Calculated properties

| crystal | symmetry | case | functional | result |
|---|---|---|---|---|
| Sc$_{5}$Co$_{4}$Sb | No. 123 | ferromagnetic order | DFT-PBEsol | average DOS within approximately ±0.4 eV of the Fermi level 0.562 states/eV per atom; near-E$_{F}$ spin polarization 2.64 %; largest local spin magnetic moment μ$_{spin}$ 0.363 Bohr magnetons |
| InAl$_{3}$P$_{3}$Sb | No. 25 | uniaxially strained by +2% along [001], zero transverse strain | DFT-r2SCAN | E(ε) − E(0) 3.202 meV atom⁻¹; axial stress under uniaxial loading (tensile positive) 2.168 GPa |